monoclinic AgMg2(PO4)2 (P2_1/c) by r²SCAN -> bulk modulus K 88 GPa